- bare Cu(111), surface Cu atom (bonded to 9 Cu, and to S of the adsorbate; level with the adsorbate-free surface's top heavy atom; one of 3 alike) beside adsorbed atomic S, coverage 1.14 per nm²: RPBE ΔSCF on r²SCAN+rVV10 geometries core-level Cu 2p3/2 binding energy (from the Fermi level, calibrated to one measured line) 932.74 eV, core-level Cu 2p3/2 binding-energy shift (relative to the substrate's own line) -0.07 eV